Compound & Symmetry & Theory & Formation energy per atom [eV atom⁻¹] \\
\hline
Cl6Cs2CuI & I4/mmm & r2SCAN+rVV10 & -1.3 \\
Hf5Mn4Pt & P4/mmm & r²SCAN & -0.2 \\